According to rVV10, AlInS$_{3}$ (Cmc2$_{1}$) has a volume of 22.9 Å³/atom.

According to LDA, Hg$_{2}$ZnSnS$_{4}$ (P$\bar{4}$2m) has a volume of 24.6 Å³/atom.

At the r²SCAN level, Co$_{3}$Fe$_{3}$Mn (R3m) (remark: doubtful) shows a volume of 11.8 Å³/atom.

At the GGA-PBEsol level, Sn$_{4}$SiCGe$_{4}$ (P1) shows a volume of 23.7 Å³/atom.

According to HSEsol, Re$_{3}$Ti$_{5}$ (Pmm2) has a volume of 15.3 Å³/atom.

At the PET-OMat-S (machine-learned potential) level, LiNaK$_{2}$Te$_{2}$ (P$\bar{4}$m2) shows a volume of 33.4 Å³/atom.

According to r²SCAN, AlMgCo$_{2}$ (I4/mmm) has a volume of 12.1 Å³/atom.

At the MS-B86bl level, Fe$_{2}$RuOsP$_{4}$ (Pm) shows a volume of 12.3 Å³/atom.